{"compound": "α-alumina", "system": "lanthanum substituting for aluminum, total magnetization (μB): 1 for q = +1, 0 for q = 0", "method": "hybrid DFT (HSE06)", "remark": "such values missed their lab check", "structural relaxation energy of the q = +1 state from the atomic positions of the q = 0 state [eV]": 0.91, "Huang–Rhys factor for lattice relaxation after the charge-state change 0 → +1, evaluated in charge state +1": 16, "effective phonon energy at charge +1, +1/0 configuration coordinate [meV]": 44, "structural relaxation energy of the q = 0 state from the atomic positions of the q = +1 state [eV]": 1.65, "Huang–Rhys factor for lattice relaxation after the charge-state change +1 → 0, evaluated in charge state 0": 27, "effective phonon energy at charge 0, +1/0 configuration coordinate [meV]": 55}
{"compound": "4H-silicon carbide", "system": "vacancy on the silicon sublattice complexed with phosphorus substituting for silicon, on a hexagonal Si lattice site and a quasi-cubic Si lattice site, respectively, total spin moment 2 μB in the -1 charge state and 1 μB in the -2 charge state", "method": "hybrid DFT (HSE06)", "remark": "such values missed their lab check", "structural relaxation energy of the q = -1 state from the atomic positions of the q = -2 state [eV]": 0.33, "Huang–Rhys factor for lattice relaxation after the charge-state change -2 → -1, evaluated in charge state -1": 4.5, "effective phonon energy at charge -1, -1/-2 configuration coordinate [meV]": 64, "structural relaxation energy of the q = -2 state from the atomic positions of the q = -1 state [eV]": 0.32, "Huang–Rhys factor for lattice relaxation after the charge-state change -1 → -2, evaluated in charge state -2": 4.1, "effective phonon energy at charge -2, -1/-2 configuration coordinate [meV]": 68}
{"compound": "diamond cubic Si", "space_group": "Fd-3m", "system": "B on Si's site next to interstitial Si, net spin 0 μB at charge +1 and 1 μB at charge 0", "method": "HISS", "remark": "one charge is never the lowest (negative U); such values missed their lab check", "structural relaxation energy of the q = +1 state from the atomic positions of the q = 0 state [eV]": 0.74, "Huang–Rhys factor for lattice relaxation after the charge-state change 0 → +1, evaluated in charge state +1": 26, "effective phonon energy at charge +1, +1/0 configuration coordinate [meV]": 28, "effective phonon energy at charge 0, +1/0 configuration coordinate [meV]": 23, "full width at half maximum of the emission band at 0 K for hole capture at charge 0 [eV]": 0.17}
{"compound": "HfO2", "space_group": "Pca21", "system": "Si on Hf's site, net spin 1 μB at charge -1 and 0 μB at charge -2", "method": "HISS", "remark": "such values missed their lab check", "structural relaxation energy of the q = -1 state from the atomic positions of the q = -2 state [eV]": 1.51, "Huang–Rhys factor for lattice relaxation after the charge-state change -2 → -1, evaluated in charge state -1": 33, "effective phonon energy at charge -1, -1/-2 configuration coordinate [meV]": 42, "structural relaxation energy of the q = -2 state from the atomic positions of the q = -1 state [eV]": 1.27, "Huang–Rhys factor for lattice relaxation after the charge-state change -1 → -2, evaluated in charge state -2": 29, "effective phonon energy at charge -2, -1/-2 configuration coordinate [meV]": 38}